First-principles data

With r²SCAN, we obtain for orthorhombic RaGd2O4 (#62) a mass density of 8.60 g/cc, an energy above the convex hull of competing phases of -6 meV per atom and an energy of cohesion of 6.39 eV/atom.
Calculations on LaNbO4 (I41/a) with r²SCAN yield a mass density of 5.79 g/cc, an energy above the convex hull of competing phases of -82 meV per atom and an energy of cohesion of 7.03 eV/atom. Measurements on LaNbO4 (monoclinic, C2/c) find a density of 5.906 g/cm³ (powder, X-ray density, XRD unit cell).
With r²SCAN, we obtain for monoclinic FeRh6In3 (#11) a mass density of 10.95 g/cc, an energy above the convex hull of competing phases of 73 meV per atom, an energy of cohesion of 4.74 eV/atom and a density of states at the Fermi level of 0.40 per eV per atom.
Calculations on tetragonal GdPaAs2 (#123) with r²SCAN yield a mass density of 8.94 g/cc, an energy above the convex hull of competing phases of 3 meV per atom, an energy of cohesion of 5.51 eV/atom and a density of states at the Fermi level of 0.62 per eV per atom.
With r²SCAN, we obtain for hexagonal CeNiIn (#189) a mass density of 8.23 g/cc, an energy above the convex hull of competing phases of -3 meV per atom, an energy of cohesion of 4.16 eV/atom and a density of states at the Fermi level of 1.23 per eV per atom.
With r²SCAN, we obtain for Ba3SrNb2O9 (P63/m) a mass density of 5.56 g/cc, an energy above the convex hull of competing phases of -28 meV per atom and an energy of cohesion of 6.27 eV/atom.
With r2SCAN+rVV10, we obtain for rhombohedral Sn8Te7Se (#160) a mass density of 6.34 g/cc, an energy above the convex hull of competing phases of 10 meV per atom, an energy of cohesion of 3.30 eV/atom and a density of states at the Fermi level of 0.00 per eV per atom.
With GGA-PBEsol, we obtain for TiSi2-type titanium digermanide a mass density of 6.90 g/cc, an energy above the convex hull of competing phases of -60 meV per atom and a density of states at the Fermi level of 0.36 per eV per atom. Experimentally, it has a density of 6.69 g/cm³ (TiSi2 type, X-ray).
With r2SCAN+rVV10, we obtain for monoclinic bismuth orthoborate (#14) a mass density of 6.92 g/cc, an energy above the convex hull of competing phases of 15 meV per atom and an energy of cohesion of 5.51 eV/atom.
With r²SCAN, we obtain for trirutile-type nickel antimonate a mass density of 6.60 g/cc, an energy above the convex hull of competing phases of -131 meV per atom and an energy of cohesion of 4.50 eV/atom.
With r2SCAN+rVV10, we obtain for Ru2TaGe (I4/mmm) a mass density of 12.95 g/cc, an energy of cohesion of 6.78 eV/atom and a density of states at the Fermi level of 0.429 per eV per atom.
Calculations on monoclinic Gd2HfB4 (#12) with r²SCAN yield a mass density of 9.11 g/cc, an energy above the convex hull of competing phases of 49 meV per atom, an energy of cohesion of 6.25 eV/atom and a density of states at the Fermi level of 0.28 per eV per atom.